- Y3Pd2Ga [P4/mmm]: r2SCAN+SOC near-Fermi-level density of states (DOS, window half-width ≈ 0.2 eV) 0.523 states/eV per atom
- ZnMg2O3 [Immm]: HSE cell volume per atom 9.5 A^3/atom